According to LDA, a (001) film of MnAl2Ge (about 8 Å thick (on the ordered crystal's own axes)) has a density of states within about 0.2 eV of the Fermi level of 0.490 states/eV per atom and a largest spin moment on one atom of 0.000 μB.
According to r2SCAN+rVV10, P-site Se in KZnP (No. 194) (1/8 substitution) (remark: doubtful) has a net spin moment of the cell of 0.444 μB and a largest spin moment on one atom of 0.026 μB.